We ran DFT-r2SCAN on the (10-13) surface of LaCrTeO6 (P-31c) (remark: may be polar) and found that its E_surf is 1.17 J m-2. We ran DFT-r2SCAN on MoYN2 (P-1, no. 2) and found that its theoretical density is 7.39 g/cm³, its energy relative to competing phases is 141 meV atom⁻¹ and its energy of cohesion is 6.00 eV per atom. When GeSi7 (P-43m, no. 215) is calculated with r2SCANh, the average volume per atom is 20.4 Å3/atom. We ran DFT-r2SCAN on a (130)-oriented surface of BiSr2O4 (Pbam, no. 55) and found that its E_surf is 0.63 J m-2. We ran DFT-r2SCAN on TaTi2C (C2/m, no. 12) and found that its net magnetization is 0.00 μ_B/atom. We ran DFT-r2SCAN on ZnHf4N2 (Cmcm, no. 63) and found that its average volume per atom is 14.8 Å3/atom. When Mg2CaAs2 (P-3m1, no. 164) is calculated with r2SCAN+rVV10, the theoretical density is 3.43 g/cm³, the energy relative to competing phases is -112 meV atom⁻¹ and the energy of cohesion is 3.53 eV per atom. Experiment gives it a density of 3.4 g/cm³ (Al2CaSi2 type, X-ray density). When K4Au6S5 (P-62c) is calculated with DFT-HSE06, the computed band gap is 2.29 eV. When bismuth disulfide (C2/m, no. 12) is calculated with a photodiode's simulation (drift-diffusion, with HSE06's gap and carriers and r2SCAN+rVV10's spectrum), the photodiode 3 dB bandwidth is 4.64 GHz, the bandwidth-efficiency product is 4.63 GHz, the saturation photocurrent density is 1419.8 A/cm² and the QE at 850 nm is 100 %. When MgLa4Si3O13 (P6_3, no. 173) is calculated with DFT-r2SCAN, the r2SCAN phonon thermal conductivity in the a direction at 300 K from Boltzmann transport theory is 1.65 W/mK, the r2SCAN lattice thermal conductivity κL in the b direction at 300 K from the phonon Boltzmann equation is 1.65 W/mK, the c-axis lattice thermal conductivity at 300 K from the Boltzmann transport equation with r2SCAN is 1.78 W/mK, the phonon mean-free-path at a normalised accumulated thermal conductivity of 0.5 at 300 K (Peierls–Boltzmann equation, r²SCAN) is 17.4 nm, the mean κ_lat at 300 K with no phonon–isotope scattering (r2SCAN phonon BTE) is 1.71 W/mK and the 4-phonon to total scattering rate ratio for heat-carrying modes (phonon BTE, r2SCAN, 300 K) is 7.4 %. We ran G0W0 from r2SCAN on ullmannite-type IrBiSe (start: r²SCAN) and found that its minimum direct gap from r²SCAN-based G₀W₀ is 1.49 eV and its direct QP gap minus fundamental QP gap (G_0W_0 from r2SCAN) is 0.36 eV. We ran r2SCAN+U on RuNiLaSrO6 (Pc, no. 7) and found that its maximum local moment m_max is 1.68 μB, its μ0M is 0.00 T and its magnetic energy difference ΔE = E_other − EFM (lowest-energy other order) is -19 meV per magnetic atom. When Ga12AuY4 (Im-3m, no. 229) is calculated with DFT-r2SCAN, the modulus of rigidity is 51 GPa and the modulus of elasticity is 127 GPa. When Co4Ti3Mg (Im-3m, no. 229) is calculated with DFT-r2SCAN, the modulus of rigidity is 91 GPa and the modulus of elasticity is 226 GPa. When AlAuTe2 (Ibam, no. 72) is calculated with DFT-HSE06, the computed Eg (direct) is 1.41 eV. When Pd12Sc3Pa (P4/mmm, no. 123) is calculated with the Boltzmann equation for a metal (r2SCAN, scaled by Ziman's formula, with PBEsol's spin-orbit correction), the phonon-limited resistivity at 77 K from the Ziman formula (r2SCAN, including any spin-orbit correction) is 1.86 μΩ·cm. When Ag2GaCrO4 (P2/m) is calculated with Boltzmann equation in r2SCAN+U, the coherence fraction κC/κL at 300 K (r2SCAN+U, BTE) is 1.00 % and the average frequency-normalised phonon broadening at 300 K at the r2SCAN+U level is 1.0 %. We ran DFT-r2SCAN on CrFeY2O6 (P2_1/c, no. 14) and found that its modulus of rigidity is 97 GPa and its modulus of elasticity is 250 GPa. We ran DFT-r2SCAN on CoY (Pm-3m, no. 221) and found that its modulus of rigidity is 49 GPa and its modulus of elasticity is 121 GPa. We ran perturbation theory (r2SCAN) on SiAsS (P-1, no. 2) and found that its high-frequency dielectric constant used as input to AMSET is 6.7. When Sc5GeTe4 (I4/m, no. 87) is calculated with DFT-r2SCAN, the modulus of rigidity is 38 GPa and the modulus of elasticity is 95 GPa. We ran DFT-r2SCAN on MnCrTi (Amm2, no. 38) and found that its maximum local moment m_max is 2.54 μB, its μ0M is 0.00 T and its unsigned degree of spin polarisation at EF is 0.00 %. We ran DFT-r2SCAN on a (10-10)-oriented surface of PtLi2 (P6/mmm, no. 191) and found that its E_surf is 0.79 J m-2. We ran Boltzmann equation in r2SCAN on chalcopyrite copper gallium telluride (I-42d, no. 122) and found that its fraction of the phonon thermal conductivity carried by interband tunneling at 300 K (r2SCAN BTE) is 1.25 %, its ratio of κL in the most conductive direction to that in the least conductive at 300 K (Boltzmann transport, r²SCAN) is 1.00, its smallest eigenvalue of the κL tensor at 300 K (r2SCAN-BTE) is 11.74 W/mK, its average phonon broadening relative to mode frequency at 300 K from the BTE with the r2SCAN functional is 1.01 % and its average κL at 300 K (BTE, r2SCAN) is 11.75 W/mK. Measurements on it find a thermal conductivity of 0.064 W/(cm K) (chalcopyrite). We ran Boltzmann equation in PET-MAD, on a structure that the potential relaxed and DFT didn't on copper indium telluride (I-42d, no. 122) (temperature: 300) and found that its wave-like tunneling fraction of κL at 300 K from the Boltzmann transport equation with a machine learning potential is 1.61 %, its four-phonon scattering fraction for heat-carrying phonons at 300 K (BTE, MLIP) is 18.8 %, its phonon mean free path at 50% cumulative lattice thermal conductivity at 300 K (BTE, machine-learning potential) is 142.6 nm, its κL along a at 300 K (MLIP, BTE) is 8.72 W/mK, its κph,b (300 K, MLIP + BTE) is 8.72 W/mK and its κL along c at 300 K (MLIP-BTE) is 8.31 W/mK. When it is measured, the thermal conductivity is 4.9 W/(m K) (chalcopyrite, 300 K). We ran DFT-r2SCAN on a (0001)-oriented surface of WZnN2 (P6_3/mmc, no. 194) and found that its E_surf is 1.51 J m-2. We ran r2SCAN, at 0 K, by one route on WMgYNaO6 (P2_1, no. 4) and found that its spontaneous polarization Ps is 20.4 μC/cm2. When Na6Ni3MnSb2O12 (P2) is calculated with r2SCAN+U, the modulus of rigidity is 71 GPa and the modulus of elasticity is 176 GPa. When Ta4BaO6 (P4/mmm, no. 123) is calculated with DFT-HSE06, the computed band gap is 0.00 eV. We ran r2SCAN, with independent particles on Zr3ScN4 (Pm-3m, no. 221) and found that its Im(ñ) of the film at 365 nm is 0.49 and its refractive index n of the film at 365 nm is 1.71. When Pd2Y3 (R-3, no. 148) is calculated with phonons alone in PBEsol, at 300 K, the electron λ_mfp(300 K) is 1.4 nm. When TaLa2LiO6 (P2_1/c, no. 14) is calculated with DFT-HSE06, the computed Eg (direct) is 5.67 eV, the theoretical density is 7.19 g/cm³ and the energy relative to competing phases is 9 meV atom⁻¹.